## amorphous InGaZnO₄ generated with a cooling rate of 270 K/ps, O atom (bonded to 2 In and 1 Zn; to 2 In and 2 Zn without the defect; 3.56 Å from the defect) at interstitial H (charge -1; as H on metal; nearest metals In at 1.8 Å, Zn at 2.1 Å, In at 2.8 Å, Ga at 3.1 Å and Zn at 3.3 Å)
DFT-r2SCAN results
remark: not checked against measurements; a learned potential made the glass; usually not the lowest form at this charge; includes a lasting rearrangement of the glass; without the cell's charged background, about 0.2 eV higher per unit of positive charge; with the core hole its sign may differ
initial-state O 1s core-level shift (CLS) from the mean O binding energy in the defect-free film: -0.58 eV
initial-state ΔBE(O 1s) vs. the same atom without the defect: 0.01 eV